Simulation summary

compound & space group & theory & result \\
\hline
PtRh2V & P4/mmm & DFT (r2SCAN) & Rh–Pt nearest-neighbor distance 2.69 Å; V–Rh nearest-neighbor distance 2.69 Å \\
PdNb & P4/mmm & DFT (r2SCAN) & shortest Nb–Nb distance 2.80 Å; shortest Pd–Pd distance 2.80 Å \\
RbInIBr & P4/mmm & r²SCAN+rVV10 & In–I nearest-neighbor distance 3.42 Å; Rb–Br nearest-neighbor distance 3.42 Å \\
PtUGe & Pnma & DFT (r2SCAN) & Pt–Ge nearest-neighbor distance 2.56 Å; U–Pt nearest-neighbor distance 2.98 Å \\
K2Sb2Te3S & P1 & r²SCAN+rVV10 & Sb–S nearest-neighbor distance 2.40 Å; Sb–Te nearest-neighbor distance 2.80 Å; K–S nearest-neighbor distance 3.20 Å \\
FePt2 & I41/amd & DFT (r2SCAN) & shortest Pt–Pt distance 2.69 Å; Fe–Pt nearest-neighbor distance 2.70 Å \\
Bi2SeI & R-3m & r²SCAN+rVV10 & Bi–Se nearest-neighbor distance 2.86 Å; shortest Bi–Bi distance 3.01 Å; Bi–I nearest-neighbor distance 3.26 Å \\
Ca2YZn6 & P6/mmm & DFT (r2SCAN) & shortest Zn–Zn distance 2.55 Å; Ca–Zn nearest-neighbor distance 3.15 Å; Y–Zn nearest-neighbor distance 3.15 Å \\
AgBIF4 & C2/m & r²SCAN+rVV10 & B–F nearest-neighbor distance 1.37 Å; Ag–F nearest-neighbor distance 2.37 Å; Ag–I nearest-neighbor distance 2.82 Å \\
TaMnFeIr & F-43m & DFT (r2SCAN) & Mn–Fe nearest-neighbor distance 2.64 Å; Mn–Ir nearest-neighbor distance 2.64 Å; Ta–Fe nearest-neighbor distance 2.64 Å \\
CoFe2Si & Pmmm & DFT (r2SCAN) & Co–Si nearest-neighbor distance 2.42 Å; shortest Fe–Fe distance 2.42 Å \\
antimony trisulfate (Sb2(SO4)3) & P21/c & DFT (r2SCAN) & S–O nearest-neighbor distance 1.45 Å; Sb–O nearest-neighbor distance 2.02 Å \\